DFT results

Task: estimate the r2SCAN result for the point defect Brᵢ in tetragonal ZrNi₂Si₂ (space group I4/mmm) (remark: with the framework broken).
Answer: binding energy for single-Br insertion -6.72 eV

Task: estimate the r2SCAN+rVV10 result for the (221) surface of Y3GaO6 (space group Cmc21) (remark: may be polar).
Answer: E_surf 1.44 J/m²

Task: estimate the HSE06 result for cubic La₃Al₅O₁₂ (space group Ia-3d).
Answer: volume 11.9 Å3/atom

Task: estimate the LDA result for TiPtZn2 (space group Fm-3m).
Answer: G-modulus 52 GPa and modulus of elasticity in tension 143 GPa

Q: What does r2SCAN give for the (10-14) facet of rhombohedral AgSbSe₂ (space group R-3m)?
A: The ionization potential (IP) is 4.30 eV.

Task: estimate the RPBE result for the (10-10) surface of Zr2InN (space group P63/mmc).
Answer: RPBE adsorption energy of H -0.57 eV

Q: What does r2SCAN give for the point defect Hᵢ in rhombohedral Zr₅C₃N₂ (space group R-3m)?
A: The binding energy for single-H insertion is -1.06 eV, the lattice volume expansion due to a single hydrogen interstitial is 2.3 Å3 and the total magnetic moment of the cell with one extra H atom relative to the pristine cell is 0.00 Bohr magnetons.

Q: What does r2SCAN give for HgCd3Te4 (space group I-42m)?
A: The electronic contribution to the dielectric constant from r2SCAN is 8.69.

Q: What does r2SCAN give for the (001) facet of tetragonal AlTiN₂ (space group P4/mmm)?
A: The E_surf is 1.45 J/m².

Task: estimate the the study of adsorption in HSE06 (starting from r2SCAN's structures) result for the (0001) facet of rhombohedral Ba₆Lu₂W₃O₁₈ (space group R-3m).
Answer: E_ads of OH (HSE06) 2.35 eV

Q: What does r2SCAN give for SnVO4 (space group I41md)?
A: The magnetic moment is 0.00 μB/atom.

Task: estimate the r2SCAN+D4 result for 2H-TaS2 (space group P63/mmc) (no spin).
Answer: ρ_calc 6.90 g/cc and DOS(EF) 0.762 per eV per atom
Measurements on TaS2 (hexagonal, P63/mmc) find a density of 6.86 g/cm³.

Task: estimate the r2SCAN result for the (102) facet of tetragonal Y₂Ru₅Ga₉ (space group I4/mmm).
Answer: E_surf 1.67 J/m²

Q: What does HSE06 give for langasite-type Sr₃Fe₃TaSi₂O₁₄?
A: The calculated Eg (direct) is 4.35 eV and the calculated band-gap energy (incl. SOC) is 4.14 eV.

Q: What does HSE06 give for orthorhombic Zn₂TiO₄ (space group Pnma)?
A: The calculated band gap is 4.85 eV.
Experiment gives Zn2TiO4 (cubic inverse spinel, Fd-3m) an optical gap of 3.56 eV (direct Tauc plot, phase assigned within multiphase powder, diffuse reflectance Tauc plot).

Q: What does r2SCAN+U give for triclinic Ba₈Ca₈Mo₇PoF₅₆ (space group P1) (remark: the magnetic order is undecided)?
A: The magnetic moment is 0.28 μB/atom.

Task: estimate the r2SCAN result for the (0001) facet of hexagonal Ti₄ZnN₂ (space group P6₃/mmc) (remark: on the Ti side of (0001), with the saddle 0.57 eV below the gas).
Answer: Ea(NH₃(g) dissociative adsorption, r2SCAN) 0.00 eV

Task: estimate the r2SCAN result for the (113) surface of CaCu4As3 (space group P4/mmm).
Answer: E_vac − EF 4.23 eV

Q: What does r2SCAN give for triclinic Ni₇PdSi₈ (space group P-1)?
A: The Wulff shape elongation is 1.11, the equilibrium morphology flatness is 1.05, the mean specific surface energy of the Wulff polyhedron is 1.73 J/m², the formation energy E_f of 5 nm NPs is -0.295 eV atom⁻¹ and the sphericity of the equilibrium crystal shape is 0.95.

Task: estimate the HSE06 result for In16SbAs15 (space group I-43m).
Answer: calculated band gap 0.39 eV

Q: What does r2SCAN give for cubic Fe₂Al₃Si (space group Fd-3m)?
A: The volume is 12.9 Å3/atom.

Q: What does r2SCAN+rVV10 give for monoclinic YBiS₃ (space group P2₁/m)?
A: The volume is 26.9 Å3/atom.

Task: estimate the HSE06 result for trigonal NiAl₁₅W₈O₄₈ (space group P312).
Answer: ρ_calc 6.72 g/cc

Task: estimate the r2SCAN result for MgGa2GeN4 (space group I-42m).
Answer: effective mass of electrons 0.22 m_0

Q: What does r2SCAN give for the (111) surface of CdAu2SiO4 (space group I-4) (remark: perhaps lowered by a distortion)?
A: The E_surf is 0.23 J/m².

Q: What does r2SCAN give for monoclinic Gd₂O₃?
A: The Wulff shape elongation is 1.03, the equilibrium morphology flatness is 1.216, the surface area fraction of the dominant form on the equilibrium crystal shape is 25 %, the mean specific surface energy of the Wulff polyhedron is 1.03 J/m², the formation energy E_f of 5 nm NPs is -3.576 eV atom⁻¹ and the sphericity of the equilibrium crystal shape is 0.89.

Task: estimate the r2SCAN result for orthorhombic Hf₂ZrGaN (space group Cmcm).
Answer: G-modulus 104 GPa and modulus of elasticity in tension 257 GPa

Task: estimate the r2SCAN+rVV10 result for the (0001) facet of trigonal HfTiCdN (space group P-3m1).
Answer: E_surf 1.80 J/m²

Task: estimate the r2SCAN result for monoclinic La₈Ga₂₄Al₄C (space group C2/m) (spin-unpolarized).
Answer: volume 20.2 Å3/atom

Q: What does r2SCAN give for rhombohedral RbScS₂ (space group R-3m)?
A: The bulk elastic modulus is 52 GPa.

Task: estimate the r2SCAN+rVV10 result for monoclinic InTe₅ (space group Cm).
Answer: volume 31.3 Å3/atom

Task: estimate the r2SCAN result for cubic Ba₂YbTaO₆ (space group Fm-3m).
Answer: E_f -3.38 eV atom⁻¹